DFT results

Si2Cl6 adsorbed on Si-terminated TaSi2(10-12) precovered with 6.5 CH3 per nm², 1.53 nm² cell | rev-vdW-DF2 (remark: the surface itself rearranges) | length of the Cl–Si bond in the adsorbed state 2.05 Å | intramolecular Si–Si bond length of the adsorbed species 2.35 Å
Ru/Si-terminated CsCl-type RuSi(110) precovered with 6.2 Cl per nm², with SiCl4 adsorbed, 0.97 nm² cell | rev-vdW-DF2 | length of the Cl–Si bond in the adsorbed state 2.04 Å
SiH2Cl2 adsorbed on Si-terminated NbSi2(10-12) precovered with 6.5 Br per nm², 1.53 nm² cell | rev-vdW-DF2 (remark: the surface itself rearranges; an adsorbed state may be short-lived) | length of the Cl–Si bond in the adsorbed state 2.06 Å | length of the Si–H bond in the adsorbed state 1.48 Å